Computed values

According to GGA-PBEsol, MgPd3Cu2 (space group P-3m1, no. 164) has an atomic volume of 14 A^3/atom.